GGA-PBEsol predicts that Mn₃Co₆Ga₂Si (P3̄m1) has a computed band gap of 0.0 eV.
GFN1-xTB (tight binding) predicts that RuCoNi2Si8 (Cmmm) (+2.25% biaxial strain in the (001) plane, other dimensions held) has an E_strained − E_unstrained of 11.88 meV per atom and a direction-averaged in-plane stress σip (positive for tension) of 5.135 GPa.
GGA-PBEsol gives Co₂Pt₂SiGe (P6̄m2) a heat of formation of -0.3 eV atom⁻¹.
GGA-PBEsol gives a sheet of ZrNBr (on the lattice of ZrNCl) an E_vac − E_VBM of 6.2 eV.